1. cubic Al2Nb3C (P4132), N incorporated on the C sublattice, 1 in 4: HSE06 hybrid DFT computed gap between filled and empty levels 0.000 eV
2. rhombohedral Cu3Co4 (11-20) surface (R-3m), 6.2 Å film: r2SCAN meta-GGA surface energy 2.24 J/m²
3. tetragonal InCd2CuS4 (I-42m): PET-OMat-S (machine-learned potential) volume 23.8 Å³ per atom
4. MgPt12Ga3 (P4/mmm), neutral Pt-on-Ga antisite (site 2 of 2), 32-atom cell: SOGGA density of states within about 0.4 eV of the Fermi level 0.779 states/eV per atom